Compound & Symmetry & Theory & Computed band gap [eV] & experiment \\
\hline
BaWO4-II & - & DFT (r2SCAN) & 4.11 & - \\
monoclinic MgCdZnAs2 & P21/m & hybrid DFT (HSE06) & 0.66 & - \\
monoclinic Na2ZnSnS4 & Pc & hybrid DFT (HSE06) & 3.24 & Na2ZnSnS4 (tetragonal, I-4): band gap = 3.1 eV \\
tetragonal RbB2PO6 & I41/acd & hybrid DFT (HSE06) & 7.57 & - \\
AgCuZnAlS4 & I-4 & r2SCAN+rVV10 & 0.00 & - \\
tetragonal SrRh2P2 & I4/mmm & DFT (r2SCAN) & 0.00 & - \\
triclinic Cs6PdTa4F28 & P-1 & hybrid DFT (HSE06) & 4.37 & - \\
Pt7I8Br6 & Cmce & hybrid DFT (HSE06) & 0.54 & - \\
cubic Mg6SiO8 & Fm-3m & hybrid DFT (HSE06) & 6.85 & - \\
TaFeRuIn & F-43m & hybrid DFT (HSE06) & 0.00 & - \\
cubic Tl2SnI6 & Fm-3m & hybrid DFT (HSE06) & 0.60 & - \\
trigonal Bi13As2 & P-3m1 & r2SCAN+rVV10 & 0.00 & - \\
rhombohedral LiZr2Rh2CuSn2 & R3m & hybrid DFT (HSE06) & 0.69 & - \\
MgAlNOF6 & Ima2 & hybrid DFT (HSE06) & 3.45 & - \\
rhombohedral TlMg2SbO6 & R3 & hybrid DFT (HSE06) & 2.86 & - \\
hexagonal LiBeSb & P63mc & hybrid DFT (HSE06) & 1.50 & - \\